Relaxed structures from a DFT study of Cl at the Σ5 (210)[001] symmetric tilt grain boundary in bcc W

They can include metastable forms and reference structures, such as a clean host or a free molecule. Learned potentials proposed many of the starting structures, and made any amorphous part.

A periodic cell (1 Cl and 145 W atoms), relaxed in r2SCAN with the first 21 atoms held:
146
Lattice="12.676 0 0 0 7.0861 0 0 0 26.4684" pbc="T T T"
W 3.169 1.642 0
W 10.769 1.749 0.143
W 0.669 1.755 0.319
W 5.544 4.136 1.034
W 2.366 4.169 1.057
W 8.754 4.179 1.052
W 11.907 4.211 1.064
W 7.132 6.47 1.429
W 4.016 6.428 1.463
W 10.299 6.393 1.517
W 0.834 6.362 1.565
W 5.504 6.362 24.903
W 2.322 6.428 25.006
W 8.715 6.393 24.951
W 11.882 6.47 25.039
W 0.794 4.136 25.435
W 3.972 4.169 25.412
W 7.107 4.211 25.404
W 10.26 4.179 25.416
W 5.669 1.755 26.15
W 8.245 1.749 26.325
W 5.572 1.445 2.293
W 8.796 1.418 2.393
W 2.391 1.397 2.483
W 11.912 1.383 2.52
W 0.81 3.533 3.135
W 3.975 3.547 3.099
W 10.349 3.546 3.116
W 7.169 3.55 3.089
W 5.583 5.705 3.698
W 8.752 5.696 3.736
W 2.41 5.682 3.758
W 11.918 5.68 3.78
W 7.166 0.708 4.449
W 0.826 0.697 4.524
W 4.007 0.704 4.476
W 10.331 0.703 4.508
W 2.41 2.841 5.233
W 5.585 2.844 5.173
W 8.755 2.844 5.199
W 11.921 2.842 5.255
W 0.832 4.973 5.909
W 4.002 4.968 5.87
W 7.171 4.978 5.859
W 10.339 4.972 5.892
W 5.588 0.01 6.564
W 8.758 0.01 6.592
W 2.42 7.08 6.61
W 11.927 7.085 6.643
W 0.831 2.125 7.346
W 4.002 2.122 7.321
W 7.175 2.129 7.293
W 10.342 2.124 7.345
W 2.427 4.261 8.011
W 5.593 4.256 7.958
W 8.762 4.256 7.982
W 11.927 4.253 8.034
W 4.003 6.387 8.699
W 7.177 6.401 8.682
W 10.355 6.393 8.737
W 0.84 6.392 8.768
W 2.439 1.414 9.427
W 5.611 1.414 9.422
W 8.76 1.412 9.459
W 11.932 1.387 9.536
W 4.026 3.548 10.095
W 0.832 3.555 10.128
W 7.166 3.563 10.08
W 10.328 3.555 10.127
W 5.602 5.705 10.703
W 8.743 5.701 10.727
W 2.528 5.632 10.827
W 11.82 5.664 10.898
W 4.1 0.691 11.609
W 7.196 0.735 11.654
W 10.376 0.691 11.725
W 2.408 2.876 12.136
W 5.587 2.888 12.155
W 8.712 2.936 12.174
W 11.894 2.963 12.195
Cl 1.711 0.245 12.399
W 7.059 5.353 12.893
W 4.542 5.291 13.144
W 9.548 5.463 13.217
W 1.999 5.086 13.506
W 12.016 5.241 13.542
W 3.902 2.849 14.287
W 10.303 2.897 14.291
W 7.117 2.959 14.266
W 0.741 2.849 14.351
W 5.532 0.603 14.656
W 8.627 0.639 14.695
W 2.329 0.707 14.923
W 11.777 0.699 14.878
W 7.082 5.632 15.527
W 3.863 5.671 15.654
W 10.261 5.679 15.726
W 0.722 5.725 15.775
W 5.487 3.532 16.319
W 8.683 3.533 16.34
W 2.316 3.552 16.378
W 11.849 3.555 16.395
W 7.082 1.379 16.941
W 3.914 1.391 17
W 10.255 1.399 17.018
W 0.748 1.413 17.063
W 5.505 6.375 17.7
W 8.662 6.382 17.724
W 2.335 6.379 17.78
W 11.836 6.387 17.795
W 7.086 4.243 18.422
W 0.749 4.248 18.512
W 3.921 4.245 18.454
W 10.253 4.247 18.485
W 5.51 2.116 19.114
W 8.671 2.119 19.127
W 2.339 2.117 19.158
W 11.838 2.122 19.171
W 7.092 7.079 19.82
W 0.751 0.004 19.906
W 10.258 0.002 19.877
W 3.926 7.082 19.85
W 2.341 4.965 20.599
W 5.511 4.965 20.557
W 8.676 4.968 20.573
W 11.846 4.969 20.613
W 3.93 2.836 21.239
W 7.095 2.837 21.212
W 0.755 2.84 21.298
W 10.259 2.837 21.268
W 5.515 0.694 21.941
W 2.335 0.7 21.995
W 8.684 0.698 21.962
W 11.849 0.706 22.02
W 3.932 5.681 22.707
W 7.099 5.676 22.686
W 10.266 5.692 22.732
W 0.758 5.703 22.772
W 5.531 3.53 23.334
W 2.364 3.545 23.37
W 8.667 3.543 23.35
W 11.847 3.548 23.382
W 3.948 1.396 23.987
W 7.102 1.379 23.95
W 10.219 1.414 24.077
W 0.769 1.444 24.177

A periodic cell (1 Cl and 145 W atoms), relaxed in r2SCAN with the first 21 atoms held:
146
Lattice="12.676 0 0 0 7.0861 0 0 0 26.4684" pbc="T T T"
W 3.169 1.642 0
W 10.769 1.749 0.143
W 0.669 1.755 0.319
W 5.544 4.136 1.034
W 2.366 4.169 1.057
W 8.754 4.179 1.052
W 11.907 4.211 1.064
W 7.132 6.47 1.429
W 4.016 6.428 1.463
W 10.299 6.393 1.517
W 0.834 6.362 1.565
W 5.504 6.362 24.903
W 2.322 6.428 25.006
W 8.715 6.393 24.951
W 11.882 6.47 25.039
W 0.794 4.136 25.435
W 3.972 4.169 25.412
W 7.107 4.211 25.404
W 10.26 4.179 25.416
W 5.669 1.755 26.15
W 8.245 1.749 26.325
W 5.566 1.439 2.306
W 8.787 1.41 2.396
W 2.388 1.39 2.487
W 11.906 1.38 2.527
W 0.805 3.527 3.14
W 3.97 3.54 3.109
W 7.158 3.544 3.098
W 10.336 3.539 3.123
W 5.571 5.693 3.716
W 2.402 5.676 3.78
W 8.734 5.691 3.756
W 11.905 5.671 3.782
W 0.815 0.686 4.532
W 3.998 0.69 4.495
W 7.146 0.697 4.472
W 10.312 0.69 4.511
W 2.4 2.818 5.241
W 5.568 2.832 5.209
W 8.733 2.822 5.213
W 11.903 2.832 5.261
W 0.817 4.957 5.915
W 3.988 4.954 5.892
W 7.145 4.955 5.881
W 10.313 4.959 5.902
W 5.569 7.069 6.614
W 8.719 7.071 6.638
W 11.901 7.073 6.637
W 2.414 7.066 6.658
W 3.986 2.104 7.346
W 7.144 2.107 7.335
W 10.31 2.107 7.344
W 0.815 2.105 7.356
W 2.403 4.228 8.021
W 5.565 4.238 8.028
W 8.727 4.229 8.003
W 11.901 4.236 8.03
W 3.973 6.352 8.747
W 7.159 6.358 8.726
W 10.339 6.377 8.74
W 0.787 6.375 8.75
W 2.395 1.388 9.512
W 5.567 1.416 9.478
W 8.728 1.393 9.496
W 11.898 1.366 9.517
W 0.793 3.517 10.11
W 3.986 3.546 10.132
W 10.322 3.518 10.103
W 7.13 3.555 10.122
W 8.786 5.644 10.736
W 2.329 5.635 10.761
W 11.895 5.621 10.942
Cl 5.536 6.499 11.104
W 0.716 0.646 11.832
W 10.389 0.651 11.821
W 3.654 0.739 11.896
W 7.442 0.753 11.858
W 5.554 2.824 12.168
W 2.374 2.988 12.192
W 8.729 2.993 12.184
W 11.888 2.985 12.206
W 6.879 5.263 12.829
W 4.244 5.273 12.924
W 1.767 5.461 13.314
W 9.341 5.485 13.29
W 11.884 5.379 13.55
W 0.761 2.946 14.3
W 3.915 2.972 14.267
W 7.161 2.983 14.261
W 10.315 2.952 14.295
W 5.537 0.64 14.635
W 2.373 0.743 14.713
W 8.694 0.741 14.7
W 11.872 0.757 14.782
W 3.918 5.688 15.524
W 7.124 5.683 15.478
W 0.771 5.73 15.739
W 10.287 5.727 15.732
W 2.343 3.57 16.348
W 5.53 3.564 16.308
W 8.717 3.571 16.338
W 11.869 3.589 16.378
W 3.945 1.409 16.948
W 7.108 1.406 16.931
W 0.775 1.435 17.007
W 10.282 1.434 16.998
W 2.37 6.412 17.72
W 5.527 6.398 17.665
W 8.682 6.412 17.703
W 11.868 6.418 17.764
W 3.943 4.273 18.416
W 7.11 4.273 18.403
W 0.776 4.273 18.486
W 10.281 4.274 18.475
W 2.36 2.138 19.124
W 5.525 2.132 19.087
W 8.693 2.138 19.112
W 11.866 2.141 19.147
W 3.943 0.013 19.817
W 7.106 0.012 19.804
W 0.776 0.024 19.878
W 10.28 0.022 19.861
W 5.525 4.981 20.538
W 2.36 4.985 20.572
W 8.692 4.987 20.558
W 11.866 4.988 20.592
W 3.942 2.852 21.215
W 7.107 2.853 21.198
W 0.773 2.854 21.276
W 10.275 2.853 21.256
W 5.524 0.707 21.923
W 2.348 0.713 21.977
W 8.696 0.711 21.951
W 11.865 0.718 22.005
W 3.942 5.692 22.693
W 7.107 5.687 22.676
W 10.278 5.704 22.723
W 0.771 5.713 22.757
W 5.537 3.539 23.324
W 8.674 3.553 23.341
W 2.371 3.556 23.356
W 11.856 3.558 23.371
W 7.108 1.388 23.941
W 3.953 1.404 23.978
W 10.226 1.421 24.071
W 0.778 1.45 24.17

A slab (1 Cl and 146 W atoms), relaxed in r2SCAN with the first 21 atoms held:
147
Lattice="12.676 0 0 0 7.0861 0 0 0 38.6" pbc="T T F"
W 5.509 6.376 17.733
W 2.324 6.441 17.822
W 8.72 6.402 17.778
W 11.882 6.481 17.849
W 0.792 4.147 18.247
W 3.969 4.187 18.225
W 7.107 4.219 18.223
W 10.26 4.182 18.231
W 5.672 1.766 18.973
W 8.247 1.747 19.135
W 3.168 1.678 19.284
W 10.762 1.746 19.426
W 0.662 1.762 19.589
W 5.533 4.149 20.318
W 2.357 4.187 20.337
W 8.745 4.184 20.334
W 11.898 4.22 20.34
W 4.002 6.439 20.74
W 7.122 6.482 20.714
W 0.82 6.38 20.831
W 10.286 6.406 20.784
W 2.315 4.889 6.498
W 11.898 4.889 6.499
W 0.768 2.866 7.104
W 3.87 2.884 7.123
W 10.344 2.883 7.126
W 7.111 2.753 7.166
W 2.369 0.749 7.742
W 5.526 0.806 7.741
W 8.691 0.804 7.744
W 11.845 0.75 7.747
W 0.769 5.676 8.385
W 3.94 5.684 8.373
W 10.276 5.684 8.377
W 7.108 5.754 8.456
W 5.527 3.578 9.097
W 8.689 3.577 9.101
W 2.354 3.546 9.158
W 11.86 3.547 9.161
W 0.769 1.4 9.837
W 3.947 1.423 9.826
W 7.109 1.432 9.847
W 10.268 1.423 9.831
W 5.531 6.385 10.514
W 8.686 6.384 10.517
W 2.364 6.38 10.55
W 11.849 6.38 10.556
W 3.946 4.267 11.245
W 0.768 4.273 11.271
W 7.109 4.262 11.251
W 10.27 4.268 11.254
W 5.521 2.139 11.943
W 8.697 2.14 11.949
W 2.348 2.136 11.965
W 11.865 2.138 11.97
W 7.112 0.011 12.647
W 0.766 0.018 12.688
W 3.929 0.014 12.656
W 10.286 0.016 12.669
W 2.349 4.984 13.395
W 5.522 4.988 13.37
W 8.697 4.989 13.38
W 11.864 4.984 13.402
W 3.935 2.858 14.046
W 7.109 2.859 14.032
W 0.768 2.858 14.088
W 10.279 2.86 14.067
W 2.342 0.714 14.797
W 5.521 0.712 14.758
W 8.703 0.714 14.775
W 11.864 0.719 14.816
W 3.937 5.699 15.516
W 7.11 5.695 15.503
W 10.28 5.708 15.537
W 0.767 5.717 15.569
W 5.536 3.55 16.15
W 2.37 3.559 16.175
W 8.675 3.561 16.162
W 11.854 3.561 16.184
W 3.955 1.411 16.801
W 7.11 1.399 16.758
W 10.23 1.431 16.883
W 0.779 1.456 16.979
W 5.547 1.456 21.582
W 8.776 1.431 21.677
W 2.373 1.414 21.764
W 11.897 1.402 21.804
W 0.793 3.55 22.414
W 3.957 3.564 22.39
W 7.148 3.559 22.374
W 10.33 3.562 22.403
W 2.391 5.702 23.046
W 5.56 5.718 22.992
W 8.724 5.709 23.024
W 11.895 5.697 23.06
W 7.14 0.72 23.746
W 0.806 0.716 23.809
W 3.984 0.717 23.764
W 10.303 0.714 23.785
W 2.391 2.86 24.52
W 5.559 2.858 24.473
W 8.727 2.858 24.492
W 11.895 2.862 24.536
W 0.805 4.988 25.189
W 3.977 4.987 25.173
W 7.14 4.981 25.152
W 10.308 4.989 25.183
W 2.395 0.017 25.91
W 5.562 0.018 25.87
W 8.719 0.018 25.888
W 11.894 0.016 25.921
W 0.806 2.147 26.631
W 3.977 2.138 26.604
W 7.14 2.142 26.591
W 10.306 2.137 26.612
W 2.384 4.273 27.318
W 5.556 4.269 27.288
W 8.728 4.271 27.299
W 11.901 4.271 27.324
W 0.805 6.385 28.04
W 3.962 6.383 28.028
W 7.142 6.381 27.973
W 10.321 6.385 28.037
W 2.385 1.43 28.745
W 5.556 1.406 28.721
W 8.726 1.405 28.739
W 11.904 1.43 28.751
W 7.149 3.545 29.395
W 10.308 3.549 29.424
W 3.968 3.556 29.414
W 0.804 3.598 29.47
W 5.566 5.678 30.148
W 2.374 5.709 30.191
W 8.724 5.678 30.171
W 11.901 5.715 30.186
W 7.156 0.725 30.807
W 0.798 0.817 30.816
W 3.945 0.753 30.831
W 10.336 0.77 30.855
W 5.59 2.829 31.417
W 2.465 2.913 31.443
W 8.696 2.864 31.485
W 11.83 2.902 31.453
W 7.107 4.838 32.144
W 4.124 4.929 32.111
W 10.201 4.935 32.071
Cl 5.598 5.541 34.021

A slab (1 Cl and 146 W atoms), relaxed in r2SCAN with the first 21 atoms held:
147
Lattice="12.676 0 0 0 7.0861 0 0 0 38.6" pbc="T T F"
W 5.509 6.376 17.733
W 2.324 6.441 17.822
W 8.72 6.402 17.778
W 11.882 6.481 17.849
W 0.792 4.147 18.247
W 3.969 4.187 18.225
W 7.107 4.219 18.223
W 10.26 4.182 18.231
W 5.672 1.766 18.973
W 8.247 1.747 19.135
W 3.168 1.678 19.284
W 10.762 1.746 19.426
W 0.662 1.762 19.589
W 5.533 4.149 20.318
W 2.357 4.187 20.337
W 8.745 4.184 20.334
W 11.898 4.22 20.34
W 4.002 6.439 20.74
W 7.122 6.482 20.714
W 0.82 6.38 20.831
W 10.286 6.406 20.784
Cl 3.831 3.927 4.801
W 2.318 4.863 6.451
W 11.967 4.971 6.517
W 3.908 2.826 7.061
W 0.772 2.864 7.14
W 10.343 2.898 7.124
W 7.12 2.733 7.157
W 2.364 0.74 7.728
W 5.531 0.79 7.742
W 8.694 0.803 7.741
W 11.822 0.754 7.742
W 0.745 5.707 8.429
W 3.917 5.679 8.385
W 10.277 5.694 8.389
W 7.11 5.743 8.452
W 2.355 3.547 9.149
W 5.513 3.568 9.079
W 8.689 3.576 9.094
W 11.861 3.557 9.158
W 0.773 1.411 9.844
W 3.947 1.423 9.816
W 7.106 1.429 9.843
W 10.267 1.431 9.833
W 5.531 6.378 10.514
W 8.684 6.384 10.518
W 2.365 6.382 10.553
W 11.853 6.382 10.556
W 3.944 4.264 11.241
W 7.107 4.261 11.248
W 0.77 4.274 11.276
W 10.268 4.27 11.258
W 5.521 2.139 11.94
W 8.695 2.141 11.947
W 2.349 2.138 11.964
W 11.865 2.141 11.968
W 7.109 0.01 12.646
W 0.764 0.02 12.694
W 3.929 0.013 12.653
W 10.283 0.02 12.67
W 2.349 4.984 13.394
W 5.521 4.987 13.369
W 8.695 4.989 13.379
W 11.862 4.986 13.401
W 3.937 2.858 14.046
W 7.108 2.859 14.031
W 0.768 2.86 14.089
W 10.278 2.861 14.069
W 2.343 0.715 14.796
W 5.521 0.712 14.757
W 8.702 0.714 14.774
W 11.864 0.721 14.816
W 3.937 5.699 15.516
W 7.109 5.695 15.502
W 10.28 5.71 15.539
W 0.767 5.719 15.572
W 5.536 3.549 16.149
W 2.37 3.56 16.175
W 8.675 3.561 16.161
W 11.854 3.562 16.184
W 3.955 1.411 16.802
W 7.11 1.399 16.758
W 10.229 1.431 16.883
W 0.779 1.457 16.979
W 5.547 1.457 21.583
W 8.775 1.431 21.678
W 2.373 1.414 21.764
W 11.896 1.402 21.804
W 0.793 3.55 22.413
W 3.957 3.563 22.391
W 7.148 3.559 22.375
W 10.329 3.562 22.403
W 2.391 5.701 23.046
W 5.56 5.718 22.994
W 8.724 5.709 23.025
W 11.895 5.697 23.059
W 7.14 0.72 23.747
W 0.807 0.715 23.808
W 3.986 0.716 23.765
W 10.302 0.714 23.786
W 2.392 2.86 24.519
W 5.559 2.859 24.475
W 8.725 2.858 24.493
W 11.895 2.862 24.535
W 0.806 4.988 25.188
W 3.978 4.987 25.174
W 7.14 4.98 25.154
W 10.308 4.989 25.184
W 2.397 0.016 25.909
W 5.563 0.018 25.876
W 8.717 0.017 25.89
W 11.894 0.016 25.918
W 0.806 2.145 26.628
W 3.979 2.135 26.605
W 7.141 2.14 26.594
W 10.305 2.135 26.611
W 2.387 4.271 27.313
W 5.557 4.268 27.294
W 8.725 4.27 27.301
W 11.9 4.27 27.32
W 0.806 6.383 28.035
W 3.965 6.383 28.031
W 7.14 6.38 27.981
W 10.319 6.383 28.038
W 2.384 1.43 28.742
W 5.556 1.406 28.737
W 8.726 1.406 28.741
W 11.903 1.43 28.748
W 3.974 3.55 29.416
W 7.141 3.54 29.398
W 10.311 3.549 29.42
W 0.805 3.594 29.459
W 2.375 5.713 30.174
W 5.562 5.68 30.166
W 8.722 5.681 30.169
W 11.91 5.713 30.177
W 7.143 0.74 30.817
W 0.803 0.82 30.815
W 3.944 0.766 30.846
W 10.339 0.766 30.853
W 2.448 2.904 31.449
W 5.578 2.869 31.483
W 8.705 2.87 31.486
W 11.838 2.904 31.451
W 7.14 4.797 32.107
W 4.056 4.938 32.059
W 10.23 4.938 32.061

A slab (1 Cl and 146 W atoms), relaxed in r2SCAN with the first 21 atoms held:
147
Lattice="12.676 0 0 0 7.0861 0 0 0 38.6" pbc="T T F"
W 5.509 6.376 17.733
W 2.324 6.441 17.822
W 8.72 6.402 17.778
W 11.882 6.481 17.849
W 0.792 4.147 18.247
W 3.969 4.187 18.225
W 7.107 4.219 18.223
W 10.26 4.182 18.231
W 5.672 1.766 18.973
W 8.247 1.747 19.135
W 3.168 1.678 19.284
W 10.762 1.746 19.426
W 0.662 1.762 19.589
W 5.533 4.149 20.318
W 2.357 4.187 20.337
W 8.745 4.184 20.334
W 11.898 4.22 20.34
W 4.002 6.439 20.74
W 7.122 6.482 20.714
W 0.82 6.38 20.831
W 10.286 6.406 20.784
Cl 8.566 3.424 5.219
W 2.287 4.892 6.502
W 11.928 4.905 6.504
W 10.306 2.907 7.04
W 7.184 2.771 7.104
W 0.748 2.851 7.112
W 3.872 2.876 7.121
W 2.367 0.753 7.733
W 5.529 0.799 7.741
W 11.811 0.762 7.738
W 8.684 0.748 7.808
W 0.772 5.68 8.402
W 3.939 5.688 8.375
W 10.286 5.677 8.389
W 7.098 5.735 8.457
W 5.527 3.575 9.09
W 8.695 3.574 9.107
W 2.354 3.543 9.152
W 11.862 3.546 9.166
W 0.766 1.401 9.834
W 3.95 1.422 9.82
W 7.102 1.437 9.842
W 10.273 1.431 9.828
W 2.364 6.379 10.546
W 5.532 6.383 10.513
W 8.686 6.383 10.528
W 11.849 6.38 10.557
W 3.944 4.268 11.245
W 7.107 4.261 11.25
W 0.766 4.272 11.268
W 10.271 4.269 11.26
W 5.519 2.14 11.94
W 2.347 2.137 11.961
W 8.696 2.142 11.951
W 11.867 2.137 11.972
W 7.111 0.012 12.645
W 0.766 0.018 12.689
W 3.929 0.015 12.655
W 10.286 0.018 12.669
W 2.35 4.984 13.394
W 5.522 4.989 13.369
W 8.696 4.989 13.383
W 11.864 4.985 13.402
W 3.936 2.859 14.046
W 7.109 2.859 14.032
W 0.769 2.859 14.088
W 10.279 2.86 14.069
W 2.343 0.714 14.796
W 5.521 0.713 14.758
W 8.703 0.714 14.776
W 11.865 0.719 14.817
W 3.936 5.699 15.516
W 7.109 5.696 15.504
W 10.281 5.71 15.538
W 0.768 5.718 15.57
W 5.536 3.551 16.149
W 2.37 3.559 16.176
W 8.675 3.562 16.162
W 11.854 3.561 16.184
W 3.956 1.411 16.801
W 7.11 1.4 16.758
W 10.229 1.432 16.883
W 0.781 1.456 16.98
W 5.547 1.457 21.583
W 8.775 1.432 21.678
W 2.373 1.414 21.764
W 11.896 1.402 21.804
W 0.793 3.55 22.413
W 3.957 3.564 22.391
W 7.148 3.56 22.375
W 10.329 3.562 22.403
W 2.391 5.702 23.046
W 5.56 5.719 22.993
W 8.724 5.71 23.025
W 11.895 5.697 23.059
W 7.14 0.721 23.747
W 0.807 0.716 23.808
W 3.986 0.716 23.765
W 10.302 0.714 23.786
W 2.392 2.861 24.519
W 5.559 2.86 24.475
W 8.725 2.859 24.493
W 11.895 2.863 24.534
W 0.806 4.989 25.188
W 3.978 4.988 25.174
W 7.14 4.981 25.154
W 10.308 4.99 25.184
W 2.397 0.017 25.909
W 5.563 0.019 25.876
W 8.717 0.018 25.89
W 11.894 0.017 25.918
W 0.806 2.146 26.627
W 3.979 2.136 26.605
W 7.141 2.141 26.594
W 10.305 2.136 26.611
W 2.387 4.272 27.313
W 5.557 4.27 27.294
W 8.725 4.271 27.3
W 11.9 4.271 27.32
W 0.806 6.385 28.035
W 3.965 6.384 28.031
W 7.14 6.382 27.98
W 10.319 6.385 28.038
W 2.384 1.431 28.742
W 5.556 1.407 28.737
W 8.726 1.408 28.741
W 11.903 1.431 28.747
W 7.141 3.541 29.397
W 3.974 3.551 29.416
W 10.311 3.55 29.42
W 0.805 3.595 29.459
W 2.375 5.715 30.174
W 5.562 5.682 30.166
W 8.722 5.682 30.168
W 11.91 5.715 30.177
W 7.143 0.742 30.817
W 0.804 0.821 30.815
W 3.944 0.768 30.846
W 10.34 0.767 30.853
W 2.448 2.905 31.449
W 5.578 2.87 31.483
W 8.705 2.872 31.486
W 11.838 2.905 31.451
W 7.14 4.799 32.107
W 4.056 4.939 32.059
W 10.23 4.94 32.061

A slab (1 Cl and 145 W atoms), relaxed in r2SCAN with the first 21 atoms held:
146
Lattice="12.676 0 0 0 7.0861 0 0 0 38.6" pbc="T T F"
W 5.509 6.376 17.733
W 2.324 6.441 17.822
W 8.72 6.402 17.778
W 11.882 6.481 17.849
W 0.792 4.147 18.247
W 3.969 4.187 18.225
W 7.107 4.219 18.223
W 10.26 4.182 18.231
W 5.672 1.766 18.973
W 8.247 1.747 19.135
W 3.168 1.678 19.284
W 10.762 1.746 19.426
W 0.662 1.762 19.589
W 5.533 4.149 20.318
W 2.357 4.187 20.337
W 8.745 4.184 20.334
W 11.898 4.22 20.34
W 4.002 6.439 20.74
W 7.122 6.482 20.714
W 0.82 6.38 20.831
W 10.286 6.406 20.784
Cl 7.11 6.563 6.105
W 2.319 4.897 6.502
W 11.893 4.897 6.503
W 0.769 2.877 7.102
W 3.87 2.892 7.127
W 10.345 2.892 7.13
W 7.111 2.824 7.158
W 2.369 0.756 7.744
W 5.517 0.837 7.693
W 8.7 0.835 7.697
W 11.847 0.757 7.75
W 0.769 5.681 8.386
W 3.919 5.688 8.387
W 10.297 5.688 8.391
W 7.108 5.684 8.46
W 5.519 3.581 9.109
W 8.698 3.581 9.113
W 2.35 3.547 9.164
W 11.864 3.548 9.167
W 0.769 1.404 9.837
W 3.941 1.427 9.825
W 7.109 1.429 9.822
W 10.274 1.427 9.83
W 5.532 6.392 10.503
W 8.686 6.391 10.507
W 2.363 6.38 10.553
W 11.85 6.38 10.558
W 7.109 4.266 11.25
W 0.768 4.273 11.275
W 3.945 4.269 11.251
W 10.27 4.269 11.259
W 5.524 2.138 11.94
W 8.695 2.139 11.946
W 2.348 2.136 11.968
W 11.865 2.138 11.973
W 7.112 0.013 12.638
W 0.766 0.019 12.69
W 3.929 0.015 12.659
W 10.286 0.018 12.672
W 2.35 4.984 13.396
W 5.523 4.989 13.367
W 8.696 4.99 13.377
W 11.863 4.984 13.404
W 3.937 2.858 14.046
W 7.109 2.858 14.031
W 0.768 2.859 14.091
W 10.277 2.86 14.068
W 2.343 0.714 14.797
W 5.522 0.712 14.758
W 8.702 0.714 14.775
W 11.863 0.719 14.816
W 3.938 5.699 15.517
W 7.11 5.696 15.501
W 10.28 5.709 15.538
W 0.767 5.718 15.571
W 5.537 3.55 16.149
W 2.37 3.559 16.175
W 8.675 3.562 16.161
W 11.853 3.561 16.184
W 3.956 1.411 16.801
W 7.11 1.4 16.758
W 10.229 1.431 16.882
W 0.779 1.456 16.982
W 5.547 1.459 21.586
W 8.774 1.434 21.681
W 2.374 1.414 21.764
W 11.896 1.403 21.803
W 0.793 3.549 22.412
W 3.958 3.568 22.394
W 7.148 3.562 22.375
W 10.328 3.566 22.406
W 2.391 5.703 23.047
W 5.561 5.721 22.995
W 8.723 5.712 23.027
W 11.894 5.698 23.061
W 0.807 0.716 23.809
W 3.986 0.717 23.763
W 7.14 0.725 23.751
W 10.302 0.715 23.784
W 2.392 2.861 24.519
W 5.559 2.863 24.477
W 8.725 2.863 24.495
W 11.895 2.864 24.534
W 0.806 4.988 25.182
W 3.978 4.994 25.18
W 7.14 4.986 25.154
W 10.307 4.995 25.19
W 2.396 0.017 25.909
W 5.564 0.021 25.88
W 8.716 0.02 25.894
W 11.894 0.016 25.919
W 0.806 2.148 26.62
W 3.979 2.133 26.598
W 10.306 2.133 26.605
W 7.141 2.15 26.602
W 2.392 4.274 27.313
W 5.561 4.273 27.297
W 8.721 4.274 27.304
W 11.896 4.273 27.32
W 0.806 6.388 28.015
W 7.14 6.386 27.996
W 3.978 6.389 28.051
W 10.307 6.389 28.058
W 2.388 1.425 28.738
W 5.564 1.424 28.728
W 8.718 1.425 28.732
W 11.899 1.425 28.744
W 0.805 3.59 29.443
W 3.976 3.554 29.399
W 7.142 3.59 29.43
W 10.309 3.553 29.404
W 2.396 5.697 30.185
W 5.556 5.694 30.178
W 8.729 5.695 30.181
W 11.89 5.697 30.188
W 0.804 0.777 30.805
W 7.143 0.773 30.788
W 3.974 0.818 30.85
W 10.31 0.817 30.857
W 2.409 2.87 31.441
W 5.545 2.868 31.436
W 8.739 2.867 31.439
W 11.877 2.87 31.444
W 3.98 4.887 32.029
W 10.306 4.886 32.031
